band alignment in G0W0 (on r2SCAN's bands) predicts that the (101) face of indium titanate (In₂TiO₅) [Pnma, No. 62] has a margin for making hydrogen at pH 7 by G0W0 of -0.13 eV, a margin for making oxygen at pH 7 by G0W0 of 2.76 eV and a limiting margin for splitting neutral water by G0W0 at the most stable face of -0.13 eV.
band alignment in G0W0 (on r2SCAN's bands) predicts that the (100) face of CdLi₂Se₄Si [I4̄, No. 82] (remark: about 1.0 eV less on a face of like energy; a learned potential puts a cut that couldn't be used 0.10 J/m² lower) has a margin for making hydrogen at pH 7 by G0W0 of 1.06 eV and a limiting margin for splitting neutral water by G0W0 at the most stable face of 1.06 eV.
band alignment in G0W0 (on r2SCAN's bands) predicts that the (01-1) surface of K3BiO4 [P-1] (remark: about 0.6 eV less on a face of like energy) has a margin for making hydrogen at pH 7 by G0W0 of 2.36 eV.